{"compound": "chalcopyrite ZnSnAs2", "space_group": "I-42d", "system": "Re substituting for Sn, 1 in 8", "method": "MACE-MPA-0+D3(BJ) (machine-learned potential)", "substitutional energy [eV]": 2.02}